Simulation summary

GAM run on Sn4Zn2S3Se3 (space group P3m1) finished: conduction-band effective mass = 0.38 m0
HSE06 hybrid DFT run on Ca4PI5 (space group #12) (remark: doubtful) finished: conduction-band effective mass = 0.62 m0
r2SCAN meta-GGA run on BaSrZn2O4 (space group #31) finished: conduction-band effective mass = 0.34 m0
r2SCAN meta-GGA run on NaBiF6 (space group #148) finished: conduction-band effective mass = 1.25 m0